{"compound": "Al6 Ir1 La1", "space_group": "P4/mmm, #123", "system": "Zr_La, substituted fraction x = 1/4", "method": "optB88-vdW", "density of states within about 0.4 eV of the Fermi level [states/eV per atom]": 0.338}